First-principles data

| formula | symmetry | system | theory | result |
|---|---|---|---|---|
| o-hafnia | Pca21 | N-Si pair (N_{O}–Si_{Hf}), q = +1, 3-coordinate O site, point group C1 | HSE06 at r2SCAN's lattice | average distance between the defect Si atom and 3 neighboring O atoms 1.675 Å; N–O bond length at the defect 1.511 Å |
| α-aluminum oxide | R-3c | Si-Si pair (Si_{Al}–Si_{Al}), C3 geometry, q = -2 | HSE06 at r2SCAN's lattice | average distance between the defect Si atom and 3 neighboring O atoms 1.633 Å |